Computed values

Task: estimate the optB88-vdW//rev-vdW-DF2 result for MoO2Cl2 adsorbed on the Si-terminated Mo3Si(110) surface pre-covered by 7.4 Cl nm⁻² (A = 1.35 nm²) (remark: the same calculation in rev-vdW-DF2 missed its lab check on clean surfaces; the layer rearranges into a higher form than its reference, and a lower one may exist).
Answer: adsorption energy (negative values indicate binding) -0.91 eV

Task: estimate the PBEsol on HSE06 geometries result for a C–Zr defect pair (CO–ZrHf) in baddeleyite-type HfO2 (charge -1, spin 1/2, on the O site with 4 Hf at a mean 2.20 Å, about C1 symmetry, nucleus: Hf with 6 O at 2.08 to 2.24 Å and 1 C at 2.21 Å, 2.21 Å from the atom with the most spin) (remark: this charge is never the stable one; the isotropic part lacks core polarization).
Answer: isotropic hyperfine coupling constant of ¹⁷⁷Hf -15.7 MHz and dipolar ¹⁷⁷Hf hyperfine coupling constant T (A∥ = a_iso + 2T) -0.42 MHz

Q: What does r2SCAN+rVV10 give for a top Ga atom (originally bonded to 3 N and 2 Cl) carrying 2 NH2 (the surface has 2 Cl fewer) on GaN(0001), with three Cl for every four top Ga atoms (1.05 nm² cell) (remark: a state may be metastable; the polar slab has an unscreened field)?
A: The QTAIM charge of the Ga atom is 1.73 e, the sum of the Bader charges of the ligands is -1.00 e, the distance the Ga atom is displaced outwards is 0.19 Å, the length of the shortest bond between Ga and a surface atom is 1.98 Å and the residual coordination number of the Ga atom to the surface is 3.

Q: What does PBEsol ΔSCF on r2SCAN+rVV10 geometries give for a surface Ti atom (bonded to 7 Si, and to 5 C of the adsorbate; 0.4 Å above the adsorbate-free surface's top heavy atom) beside reacted TiCp(NMe2)3 (split into C6H18N3Ti (on Si and Ti) and C5H5 (on Ti)) on pristine C54 TiSi2(001) (θ = 0.64 nm⁻²) (remark: its lab check passed, but had no case like this; the thin slab distorts; the surface is metastable, as it has a lower form; other products may be lower)?
A: The titanium 2p3/2 core-electron binding energy shift (ΔCEBE) from the same level in the substrate is 0.86 eV.

Q: What does r2SCAN+rVV10 with HSE06 band edges give for a Sn-for-Te substitution (SnTe) in Bi3SbTe6 [No. 166] (at the 6c lattice site of an ordered alloy, surrounded by 3 bismuth atoms averaging 3.07 Å from the site) (remark: a charge may not be stable; a further charge may be stable; this method missed its lab check)?
A: The most positive stable charge is 4 e.

Q: What does TASK give for interstitial O near the a-HfO2/a-InGa3Zn2O8 interface (a-HfO2 side, 3.1 Å from interface 1, nearest neighbors 1 Hf and 2 O (q = +2), 4 Hf (q = -2)) (remark: one site in one model; the defect moves or rebonds away from this site; its depth differs with its charge; the same calculation in HSE06 missed its lab check)?
A: The effective correlation energy U (negative for negative-U behavior), charge state +1 is 0.65 eV.

Q: What does LAK on r2SCAN geometries give for a Ga atom (bonded to 4 O; 3.62 Å from the defect) at an O vacancy holding one H (charge -1; as H on metal; the missing O was bonded to 3 In and 1 Zn; nearest metals In at 1.7 Å, Zn at 1.7 Å, In at 2.1 Å, In at 2.5 Å and Ga at 3.6 Å) in InGaZnO4 with an amorphous structure (remark: such values missed their lab check; a learned potential made the glass; it may ionize in a larger cell; metals trap two of the electrons, and in HSE06 such forms are almost never as stable as charge +1)?
A: The C_Q(⁷¹Ga) is -13.8 MHz.

Q: What does PBEsol on r2SCAN geometries give for magnesium interstitial in amorphous Pd80Si20 (inserted into the largest voids, then relaxed, average over sites) (remark: not checked against measurements; a learned potential made the glass; other atoms move most in some hops)?
A: The E_sol at the TS of the minimum-barrier hop (vs. bulk Mg) is 0.08 eV.

Q: What does HSE06-D3(BJ) give for the band of the bend of NH bonded to Al and Hf (mixed with the Al-N stretch of NH2 bonded to Al; the lower in wavenumber of 2 such; one mode per cell) at the reacting site after the step N-H* + HfCl4 → N-HfCl3* + HCl on AlN(10-10), with one NH2 on each top Al and one H on each top N (0.9 nm² cell) (remark: the product may have lower forms)?
A: The harmonic vibrational frequency is 767 cm⁻¹.

Task: estimate the DFT-PBEsol result for the band of the bend of OH bonded to Si (mixed with the Si-O stretch of O bonded to Mg and Si; one mode per cell) at the reacting site after the step O-SiMe3* + MgCp2 → O-Mg(C5H5)* + Si(C5H5)Me3 (earlier: SiMe3(NMe2) binds at O-H and loses NMe2 as HNMe2) on α-cristobalite SiO2(101) with 4.9 single silanols per nm² (1.6 nm² cell) (remark: not checked against measurements; the product may have lower forms; rough, from few k-points).
Answer: IR intensity per cell summed over both in-plane directions 21 km/mol

Task: estimate the DD-r2SCAN result for a Si–vacancy defect pair (SiGe–VGe) in diamond-cubic Ge [No. 227] (total spin moment of 1 μB in the -1 charge state and 2 μB in the -2 charge state) (remark: the spin is unsure; the pair isn't bound at some charges; such barriers missed their lab check, and real ones can be far lower).
Answer: Marcus electron-capture barrier, q = -1 0.77 eV and non-radiative hole-capture barrier by Marcus theory, starting from charge state -2 0.73 eV

Q: What does DFT-r2SCAN give for a Zn-for-Nb substitution (ZnNb) in NbC [No. 225] (chemical-potential range limited by precipitation of the pure elements or by vacancies forming spontaneously, without other compounds as competing phases) (remark: not checked against measurements)?
A: The solution energy of Zn under Nb-rich conditions, relative to bulk Zn is 2.50 eV and the solution energy of Zn under C-rich conditions, relative to bulk Zn is 2.44 eV.

Task: estimate the RPBE result for Co(0001)-supported Fe5 cluster (lowest in energy among the flat-lying isomers).
Answer: smallest Fe-Fe separation within the cluster 2.48 Å, nearest-neighbour distance to surface Co 2.32 Å, Q_Bader of the cluster 0.70 e, sum of the Hirshfeld spin moments of the cluster atoms 15.6 μB and cluster–support adhesion energy, E_adh (gas-phase cluster fixed in the adsorbed geometry as reference, positive for binding) 10.47 eV

Q: What does HSE06 on r2SCAN geometries give for an O atom (bonded to 2 In and 2 Ga; 3.51 Å from the defect) at interstitial H (charge -1; as a hydroxyl; nearest metals Ga at 2.5 Å, Ga at 2.6 Å, In at 2.9 Å, In at 3.1 Å and Ga at 3.3 Å) in amorphous InGaO_x (In/Ga = 1/2) (remark: such values missed their lab check; a learned potential made the glass; it may ionize in a larger cell; metals trap two of the electrons, and in HSE06 such forms are almost never as stable as charge +1)?
A: The electric quadrupole coupling constant C_Q of the O-17 nucleus is -2.13 MHz.

Q: What does CCSD(T)//ωB97X-D3(BJ) give for the gas-phase dissociation BMe2(OPh) → BMe(OPh) + CH3 (remark: not checked against measurements)?
A: The bond dissociation energy D_0 is 4.44 eV.

Task: estimate the LAK on r2SCAN geometries result for an O atom (bonded to 3 In and 1 Ga; 3.63 Å from the defect) at interstitial H (charge -1; as a hydroxyl; nearest metals Ga at 2.5 Å, In at 2.6 Å, In at 2.6 Å, Ga at 2.6 Å and In at 3.1 Å) in In-Ga-Zn oxide (amorphous, 3:1:1 metal atomic ratio) (remark: such values missed their lab check; a learned potential made the glass; metals trap two of the electrons, and in HSE06 such forms are almost never as stable as charge +1).
Answer: electric quadrupole coupling constant C_Q of the O-17 nucleus 3.79 MHz

Q: What does DFT-r2SCAN give for an O atom (bonded to 2 Ga and 1 Zn; 2.95 Å from the defect) at interstitial H (charge -1; as H on metal; nearest metals Zn at 1.5 Å, Zn at 2.0 Å, Zn at 2.7 Å, Zn at 2.8 Å and Zn at 3.0 Å) in amorphous GaZnO_x (Ga/Zn = 1/5) (remark: not checked against measurements; a learned potential made the glass; usually not the lowest form at this charge; without the cell's charged background, about 0.2 eV higher per unit of positive charge; with the core hole its sign may differ)?
A: The O 1s BE shift (initial state only) vs. mean O BE of the defect-free film is -0.08 eV and the ΔEB(O 1s, initial state) with respect to the same site in the defect-free cell is -0.11 eV.

Task: estimate the r2SCAN on HSE06 geometries result for an Al–H defect pair (Al_Si–H_i) in zircon-type HfSiO4 (charge -1, spin 1/2, about C1 symmetry, nucleus: O with 1 Al at 1.74 Å and 2 Hf at 2.04 to 2.15 Å, 2.13 Å from the atom with the most spin) (remark: this charge is never the stable one; in a test radical the isotropic part was over 25% off the all-electron value).
Answer: isotropic part of the ¹⁷O hyperfine tensor -41.5 MHz and ¹⁷O anisotropic hfi parameter (A∥ − a)/2 -9.76 MHz

Task: estimate the DFT-PBEsol result for an ordered alloy with Cd substituting for 1 of 16 Ru atoms in Ru [No. 194] (neutral Ru15Cd supercell, space group P-6m2, uniaxial tension along [0001], all other stress components relaxed).
Answer: true stress at 15% elongation 32.9 GPa, true stress at 17.5% elongation 32.4 GPa and true stress at 20% elongation 30.7 GPa

Q: What does transition-state theory on RPBE with r2SCAN+rVV10's prefactor give for Cu adatom at a close-packed Au(100) step (remark: the same calculation in r2SCAN+rVV10 missed its lab check on barriers; the prefactor is assumed, and may be tenfold off)?
A: The per-path rate constant for interlayer exchange down the step at 25 °C is 5.2e+07 s⁻¹, the per-path rate constant for interlayer exchange down the step at 100 °C is 5e+08 s⁻¹, the per-path rate constant for interlayer exchange down the step at 250 °C is 6.7e+09 s⁻¹ and the per-path rate constant for interlayer exchange down the step at 400 °C is 2.8e+10 s⁻¹.

Q: What does DFT-PBEsol give for the step along [1-10] on the (110) surface of Rh [Fm-3m] (unreconstructed, one layer high, from the vicinal (7 7 -1) surface with terraces 13.2 Å wide, for the Rh atom with 9 neighbours within 3.20 Å)?
A: The z − z_bulk (z along the outward normal of the vicinal surface) is -0.05 Å, the mean bond-length relaxation (d − d_bulk)/d_bulk is -1.2 % and the εd − EF (occupied states only) is -2.67 eV.

Q: What does DFT-HSE06 give for polar orthorhombic (Pca21) Hf0.5Zr0.5O2 with Sr on 3.12% of the cation sites and Ta on 6.25% of the cation sites (stress-free, one quasi-random Zr15Hf14Ta2SrO64 cell) (remark: not checked against measurements)?
A: The polycrystalline bulk modulus in the Hill approximation is 204 GPa and the Hill-averaged shear modulus is 109 GPa.

Q: What does DFT-r2SCAN give for an Os-for-Ga substitution (OsGa) in 3C-GaP (total spin moment of 0 μB in the +1 charge state and 1 μB in the 0 charge state) (remark: such values missed their lab check)?
A: The energy released on relaxing charge state +1 from the equilibrium geometry of charge state 0 to its own is 0.17 eV, the HR factor, q = +1, starting at the q = 0 geometry is 8.8, the ħΩ (charge +1, +1/0 configuration coordinate) is 18 meV, the energy released on relaxing charge state 0 from the equilibrium geometry of charge state +1 to its own is 0.17 eV, the HR factor, q = 0, starting at the q = +1 geometry is 8.7 and the ħΩ (charge 0, +1/0 configuration coordinate) is 18 meV.

Q: What does DFT-r2SCAN give for potassium interstitial in amorphous Cu50Zr50 (inserted into the largest voids, then relaxed, average over sites) (remark: not checked against measurements; a learned potential made the glass)?
A: The E_sol vs. bulk K is 3.72 eV and the E_sol at the TS of the minimum-barrier hop (vs. bulk K) is 4.66 eV.

Task: estimate the HISS result for a Ca–vacancy defect pair (CaGa–VO) in β-Ga2O3 [No. 12] (3 Ga around the O site (mean 1.91 Å) and 6 O around the Ga site (mean 2.00 Å), M = 0 μ_B for charge +1, 1 μ_B for charge 0) (remark: one charge is never the lowest (negative U); from an extrapolated curve; such values missed their lab check).
Answer: energy released on relaxing charge state 0 from the equilibrium geometry of charge state +1 to its own 2.55 eV

Task: estimate the DD-PBE0 on HSE06 geometries result for a pair made of a vanadium-for-Si substitution and a missing C atom in 4H-SiC [No. 186] (4H polytype, charge -2, spin 1/2, on the hexagonal site of C and the quasi-cubic site of Si, about Cs symmetry, nucleus: Si with 3 C at 1.92 to 1.96 Å and 1 V at 2.58 Å, 2.58 Å from the atom with the most spin, mean of 2 alike) (remark: the isotropic part lacks core polarization).
Answer: ²⁹Si isotropic hyperfine coupling constant 76.6 MHz and anisotropic ²⁹Si hyperfine constant b (A∥ = a + 2b) 4.00 MHz

Q: What does DFT-r2SCAN give for a Ga atom (bonded to 5 O; 3.76 Å from the defect) at an O vacancy (charge 0; the missing O was bonded to 3 In and 1 Ga; nearest metals In at 1.8 Å, In at 2.0 Å, Ga at 2.1 Å, In at 2.7 Å and Ga at 3.7 Å) in amorphous InGaO_x (In/Ga = 3/1) (remark: not checked against measurements; a learned potential made the glass; it may ionize in a larger cell; with the core hole its sign may differ)?
A: The Ga 1s BE shift (initial state only) vs. mean Ga BE of the defect-free film is -0.31 eV and the ΔEB(Ga 1s, initial state) with respect to the same site in the defect-free cell is 0.04 eV.

Q: What does DFT-r2SCAN give for the interstitial N-N pair in RuAl [No. 221] (CsCl prototype, 108 atoms in the defect-free supercell)?
A: The N–N distance in the lowest-energy configuration found is 4.24 Å.

Q: What does LAK on r2SCAN geometries give for Si-site P-doped Si3Ge (P-4m2, P/(P+Si) = 0.521%, N_P = 1.9×10²⁰ cm⁻³) (ordered alloy, periodic neutral doping, site next to 4 Si atoms, host r2SCAN lattice (no dopant-induced strain), site symmetry -42m, without spin-orbit coupling) (remark: not checked against measurements; another form is close in energy, and other methods may prefer it)?
A: The doped-to-undoped band velocity ratio at the Fermi surface, corrected for supercell band folding is 1, the unfolded spectral weight at the Fermi wave vector kF is 98 %, the P contribution to the band at the Fermi level is 0.9 % and the site-projected band weight at the Fermi surface (replaced atom, before doping) is 0.3 %.

Task: estimate the DFT-r2SCAN result for O interstitial near SiO2/Si(001) with 1.5% biaxial tension (5.1 Å into amorphous SiO2 from interface 2, bonded to 1 O + 1 Si at charge 0 and to 2 Si at charge -2) (remark: one site in one model; one charge is only metastable; the defect moves or rebonds away from this site; its depth differs with its charge; the same calculation in HSE06 missed its lab check).
Answer: ε(0/-1) − E_VBM, Si -0.28 eV

Task: estimate the r2SCAN + one-dimensional multiphonon theory with HSE06 coupling result for a vacancy of Ti in rutile TiO2 [P42/mnm] (net spin 1 μB at charge -1 and 0 μB at charge -2, in a metastable form at charge -2) (remark: one charge is never the lowest (negative U); depends on the cell's size; other routes probably dominate; such values missed their lab check badly, and real capture can be far faster).
Answer: direct MPE electron capture cross section at 300 K (initial charge -1) 1e-16 cm²

Task: estimate the HSE06 on r2SCAN geometries result for a Zn atom (bonded to 4 O; 2.59 Å from the defect) at interstitial H (charge +1; as a hydroxyl; nearest metals Zn at 2.4 Å, Zn at 2.4 Å, Zn at 2.6 Å, Zn at 2.6 Å and In at 2.6 Å) in amorphous InZnO_x (In/Zn = 1/3) (remark: such values missed their lab check; a learned potential made the glass).
Answer: nuclear quadrupole coupling constant C_Q of ⁶⁷Zn -25.0 MHz